{"formula": "adsorbate-free Cu(111) surface", "case": "ordered monolayer of the thiol C11H24OS (R-SH → RS* + ½ H2, R = 11-hydroxyundecyl), packing density 5.21 molecules/nm², 2 per supercell", "xc": "optB88-vdW on rev-vdW-DF2 geometries", "remark": "not checked against measurements; noisy by about 0.05 eV", "Φ_bare [eV]": 5.09}